crystal, system, functional, remark, "core-level C 1s binding energy (from the vacuum level of the adsorbate-free surface, calibrated to one measured line) [eV]"
α-cristobalite SiO2(101) surface with 4.9 single silanol groups per nm², "C atom (in C7H11NZr; bonded to H, 2 C and Zr; one of 5 alike) of the adsorbed product of the step O-Zr(C5H5)(NMe2)2* + H → O-Zr(C5H5)(NMe2)* + HNMe2 (earlier: ZrCp(NMe2)3 binds at O-H and loses NMe2 as HNMe2), coverage 0.61 per nm²", HSE06 ΔSCF on r2SCAN+rVV10 geometries, "its lab check passed, but had no case like this; the product may have lower forms", 289.80